Calculated properties

wurtzite GaN (space group P63mc, #186), Mn–vacancy defect pair (Mn_{Ga}–V_{Ga}), charge -2, spin 3/2, about Cs symmetry, nucleus: Ga with 4 N at 1.94 to 1.95 Å, 3.2 Å from the atom with the most spin, mean of 2 alike, the higher in isotropic coupling's size of 2 such
functional: HSE06
remark: may be spin-contaminated; the isotropic part lacks core polarization
Fermi contact term for ⁶⁹Ga: 16.1 MHz
anisotropic part (A∥ − a_iso)/2 of the ⁶⁹Ga hyperfine interaction: 1.31 MHz

β-Ga2O3 (space group C2/m, #12), Be–Be defect pair (Be_{Ga}–Be_{Ga}), charge -1, spin 1/2, on the Ga site with 4 O at a mean 1.84 Å and the Ga site with 4 O at a mean 1.84 Å, about Cs symmetry, nucleus: Ga with 6 O at 1.94 to 2.06 Å, 3.22 Å from the atom with the most spin
functional: PBEsol on HSE06 geometries
remark: the isotropic part lacks core polarization
Fermi contact term for ⁶⁹Ga: -4.23 MHz
anisotropic part (A∥ − a_iso)/2 of the ⁶⁹Ga hyperfine interaction: 0.47 MHz